Calculated properties

Calculations on LuNiC2 (Amm2) (on the lattice of LaNiC2) with DFT (PBEsol) yield a density of electronic states g(E) within roughly 0.2 eV on either side of the Fermi level of 0.281 states/eV per atom, an average vF of 4.306 10⁵ m/s, a direction-averaged ωp of 3.341 eV and a direction-averaged resistivity scaling figure of merit (ρ0λ) of 20.43 10⁻¹⁶ Ω m².
Calculations on Pd2La (#191) (at the lattice parameters of LaCu2) with DFT (PBEsol) yield a density of electronic states g(E) within roughly 0.2 eV on either side of the Fermi level of 0.681 states/eV per atom, an average vF of 3.850 10⁵ m/s, a direction-averaged ωp of 3.971 eV, an in-plane Drude plasma frequency of 3.970 eV, a c-axis Drude plasma frequency of 3.972 eV and a direction-averaged resistivity scaling figure of merit (ρ0λ) of 13.58 10⁻¹⁶ Ω m².
Calculations on RuWSi (#216) with DFT (PBEsol) yield a density of electronic states g(E) within roughly 0.2 eV on either side of the Fermi level of 0.135 states/eV per atom, a Hill shear modulus of 85.66 GPa, an aggregate Young's modulus Y (VRH) of 230.0 GPa, a stiffness matrix element C11 of 324.6 GPa, a stiffness matrix element C12 of 203.0 GPa and a stiffness matrix element C44 of 107.8 GPa.
With SCC-DFTB (tight binding), we obtain for fcc Ag (-1.5% biaxial strain parallel to (001)) a density of electronic states g(E) within roughly 0.2 eV on either side of the Fermi level of 0.337 states/eV per atom and an average vF of 11.66 10⁵ m/s.